formula	space group	system	functional	remark	magnetic moment per atom [Bohr magnetons per atom]
K2OsRuO6	R-3m	-	r2SCAN meta-GGA	doubtful	0.0
FePdNi4	C2/m	(100) surface, 11.3 Å film	DFT (PBEsol)	-	1.0
CoNi₃Cu₂	-	thin film exposing the (0001) face, ~12 Å thick	DFT (PBEsol)	-	0.5
Ba₂UMnS₄O₂	I4/mmm, tetragonal	-	PBEsol+SOC	-	0.5
RhPt2	-	(001) film, about 12 Å thick, with Ni for the outermost Pt	HSE06 hybrid DFT	-	0.9
Ru₃Co₂Cu	Amm2, orthorhombic	-	DFT (PBEsol)	-	0.5
Co₃Si	I4/mcm, tetragonal	(101)-oriented surface, thickness t = 6.0 Å	DFT (PBEsol)	-	0.9
MnPt₂Zn₈	Immm, orthorhombic	(010)-oriented surface, thickness t = 7.0 Å	optB88-vdW	not the ground state	0.3